First-principles data

When TmNiIn in #189 is calculated with r2SCAN, the interband contribution to ε$_{2}$ at 0.5 eV is 36, the interband contribution to ε$_{2}$ at 0.75 eV is 33, the interband contribution to ε$_{2}$ at 1 eV is 35, the interband contribution to ε$_{2}$ at 1.25 eV is 23, the interband contribution to ε$_{2}$ at 1.5 eV is 19 and the interband contribution to ε$_{2}$ at 2 eV is 17. We ran r2SCAN on ZrAgAu in #11 and found that its mean atoms-in-molecules (AIM) charge on Zr is 1.59 e, its mean atoms-in-molecules (AIM) charge on Ag is -0.46 e and its mean atoms-in-molecules (AIM) charge on Au is -1.13 e. When NbVWMo in #216 is calculated with r2SCAN, the interband contribution to ε$_{2}$ at 0.5 eV is 74, the interband contribution to ε$_{2}$ at 0.75 eV is 39, the interband contribution to ε$_{2}$ at 1 eV is 26, the interband contribution to ε$_{2}$ at 1.25 eV is 28, the interband contribution to ε$_{2}$ at 1.5 eV is 27 and the interband contribution to ε$_{2}$ at 2 eV is 25. We ran r2SCAN on Al$_{3}$O$_{3}$N in #62 and found that its m$_{e}$*[001] is 0.37 m₀, its electron effective mass along b is 0.38 m₀ and its effective mass of electrons along the crystallographic a axis is 0.41 m₀. When Y$_{7}$AgS$_{5}$ in #63 is calculated with r2SCAN, the mean Bader atomic volume of silver is 40.3 Å^3, the mean Bader atomic volume of yttrium is 17.3 Å^3 and the mean Bader atomic volume of sulfur is 27.1 Å^3. We ran r2SCAN+rVV10 on Er$_{4}$Po$_{3}$S$_{4}$ in #12 and found that its n(Er 5d) per atom summed over filled states is 1.9, its n(Po 6p) per atom summed over filled states is 4.3, its centre of gravity of the occupied Po 6p states with respect to the top of the valence band is -1.98 eV, its n(S 3p) per atom summed over filled states is 4.7 and its centre of gravity of the occupied S 3p states with respect to the top of the valence band is -2.90 eV. When CaScZrPt$_{2}$ in #119 is calculated with r2SCAN, the reflectance (λ = 450 nm) is 34 %, the reflectance (λ = 550 nm) is 47 %, the reflectance (λ = 633 nm) is 42 % and the reflectance (λ = 650 nm) is 42 %. We ran HSE06 on TlNpTaO$_{6}$ in #74 and found that its theoretical VBM–CBM gap is 3.34 eV.